DFT results

| crystal | system | functional | remark | Ru-C bond length in the transition state (breaking bond) [Å] | magnitude of the TS imaginary frequency with the slab atoms held fixed [cm-1] | zero-point energy contribution to the forward activation barrier [eV] |
|---|---|---|---|---|---|---|
| reaction Ru(Me-amd)2(CO)2* → Ru(Me-amd)2(CO)* + CO* on Ru(0001) | Me-amd: N,N'-dimethylacetamidinate | rev-vdW-DF2 | the barrier may be far too high, as the path may not begin at the reactant's lowest pose | 2.19 | 41 | -0.04 |